DFT results

Task: estimate the r2SCAN meta-GGA result for YLuNa2S4 (R-3m, no. 166).
Answer: enthalpy of formation -2.12 eV per atom

Q: What does r2SCAN+U give for Ba2CeWO6 (R-3)?
A: The calculated smallest direct gap is 0.43 eV.